When gaseous ZnH(NEt2) (name: (diethylamido)hydridozinc) is calculated with ωB97M-V without VV10//ωB97X-D3(BJ), the dipole moment is 0.64 D. We ran r²SCAN+rVV10 on the reaction Si-O + HCl → Si-Cl + H-O of one molecule with one Si-O bond in phosphosilicate glass with one P to eight Si (modelled as Si32P4O74) (at one 1.63 Å bond picked for a low product, with the attacked Si bonded to 4 O, and the leaving O to 2 Si at an angle of 137° to the bond) (remark: barely checked against measurements; the glass is a bond-switching model; probably about 0.2 eV too low, to judge by coupled cluster on molecules; the starting state may be no true minimum) and found that its activation energy relative to the molecule's lowest-energy state next to the bond is 2.61 eV. When a surface Ga atom (bonded to 3 O, and to C of the adsorbate; 1.8 Å below the adsorbate-free surface's top heavy atom) beside intact adsorbed C2H4 on bare amorphous InGaZnO4 substrate (adsorbed at a surface density of 0.86 × 10¹⁴ per cm²) is calculated with r²SCAN+rVV10 (remark: one small patch, and a learned potential made the glass; a bond of the surface opens), the shortest Ga–O bond length is 1.86 angstrom, the d_max(Ga–O) is 1.92 angstrom and the Ga–C(ads) bond length is 1.95 angstrom. When the B20 CoSi(001) / 7 atomic planes of N-terminated rock-salt TaN(111) / B20 CoSi(001) junction (bottom/middle/top, surface cell ratio 5:12:5, ε_max = 2.7%, in-plane rotation of close-packed rows between adjacent crystals 7° (lower interface), 7° (upper interface)) is calculated with GGA-PBEsol (remark: the same calculation in r2SCAN missed its lab check; an idealized interface; a layer is distorted or partly rebuilt; a lower structure may exist), the work of adhesion (between the lower CoSi and the TaN) is 0.92 J/m² and the adhesive work between TaN and the CoSi above it is 1.75 J/m2. When hexagonal YPdAl (P-62m) (r2SCAN structure) is calculated with LAK + Boltzmann transport with a constant mean free path (remark: the same calculation in r2SCAN missed its lab check; may not be converged; so anisotropic that a polycrystal's value can lie far from the mean), the weak-field ordinary Hall coefficient at 295 K with the magnetic field along the a axis is 0.416 ×10⁻¹⁰ m³/C, the weak-field ordinary Hall constant at 295 K for a c-axis field (positive if hole-like) is 0.113 ×10⁻¹⁰ m³/C and the direction-averaged ordinary low-field Hall coefficient RH at 295 K (negative for electrons) is 0.315 ×10⁻¹⁰ m³/C. We ran HSE06-D3(BJ)//r²SCAN+rVV10 on the etch step (*O)2(*SiF)SiF + F(g) → (*O)(*SiF)SiF2 + *O• (F• breaking the Si-O back bond, from the Si side; O inserted in two of its back bonds) on Si(100)(2×1)-F, one F atop each dimer atom (1.18 nm² supercell) (remark: this method missed its lab check on barriers; a barrierless path may exist; its electronic state is in doubt; other bonds change too; semilocal DFT tends to lower or remove radicals' barriers; the saddle covers only a later part of the step; the saddle covers only part of the step) and found that its Ea,rev is 1.54 eV. We ran r²SCAN+rVV10 on the band of the O-H stretch of hydrogen-bonded OH2 bonded to Zr (3 modes per cell) on hydroxyl-terminated monoclinic ZrO2(-111) with 2.3 terminal and 2.3 bridged OH per nm² plus 2.3 coadsorbed H2O per nm² (1.3 nm² surface cell) and found that its average interatomic distance in the bonds that stretch is 1.009 angstrom, its Cartesian interatomic force constant along the bond is 30.4 eV/Å² and its H···O hydrogen-bond length is 1.65 angstrom. We ran r²SCAN + SOC + Boltzmann transport on ZrNi2Al5 (I4/mmm, #139) (remark: the same calculation in r2SCAN missed its lab check) and found that its ρa(373 K), phonon-limited is 14.4 μΩ-cm, its phonon-limited electrical resistivity along c at 373 K is 33.3 μΩ-cm and its phonon-limited electrical resistivity at 373 K, averaged over directions is 17.8 μΩ-cm. When the F(i)–O(C) complex in 4H-SiC (lowest-energy structure taken separately for each charge) is calculated with HSE (remark: not checked against measurements), the min eig(Pij), elastic dipole tensor, q = +1, EF − E_VBM = 0 (positive for expansion) is 6.5 eV, the middle of the three eigenvalues of the elastic dipole P, charge state q = +1, Fermi level pinned at the VBM, P > 0 for expansion is 10.0 eV and the largest principal value of the elastic dipole tensor in charge state +1 with the Fermi level at the VBM (positive for lattice expansion) is 25.0 eV. When gaseous ZrCl2Br (name: bromodichlorozirconium) is calculated with ωB97X-D3(BJ), the net atomic charge of zirconium in the Hirshfeld scheme is 0.55 e, the Hirshfeld charge on each Cl atom is -0.19 e, the net atomic charge of bromine in the Hirshfeld scheme is -0.17 e, the Zr Hirshfeld spin population is 0.96, the Hirshfeld atomic spin population of each Cl is 0.01 and the Br Hirshfeld spin population is 0.01. We ran HSE06 on r²SCAN+rVV10 geometries on Ba-doped polar orthorhombic ZrO2 (Pca2₁) with Ba on 3.12% of cation sites and charge-compensating vacancies on 1.56% of O sites (unstressed, a single quasi-random Zr31BaO63 supercell, uniform P reversal in which polar and spacer layers trade places) and found that its theoretical energy gap (at the transition state) is 5.3 eV. We ran ωB97X-D3(BJ) on the reactant complex of the gas-phase reaction Ru(EtCp)(dmpd) + C6H5OH → Ru(OC6H5)(dmpd) + EtCpH (singlet; second reactant: a molecular model of a phenolic hydroxyl; surface modeled: an oxidised carbon mask, or a resist; EtCpH: 1-ethylcyclopentadiene, dmpd: 2,4-dimethylpentadienyl) and found that its scissile Ru–C bond distance is 2.18 angstrom, its Mayer bond order (MBO) of the Ru–C bond cleaved during the reaction is 2.25, its scissile H–O bond distance is 0.98 angstrom, its Mayer bond order (MBO) of the H–O bond cleaved during the reaction is 0.89, its d(Ru–O) for the bond formed by the reaction is 3.55 angstrom and its Mayer bond order (MBO) of the Ru–O bond created during the reaction is 0.00.